- In4Se3S (R3m), P = 0.5 GPa: r2SCAN+D3(BJ) (remark: without LO-TO splitting) highest phonon wavenumber at q = 0 (without LO–TO splitting) 270 cm^-1
- CuSnSb (P3m1): hybrid DFT (HSE06) (remark: doubtful: it relaxed to a cell whose proportions differ from the given one's by over 8%) atomic volume 23.8 Å³/atom
- Ga5PAs2Sb2 (R3m): hybrid DFT (HSE06) (remark: doubtful: it includes the strain energy of another functional's geometry) enthalpy of formation -0.33 eV per atom
- TiPd2 (I4/mmm): N12 enthalpy of formation -0.58 eV per atom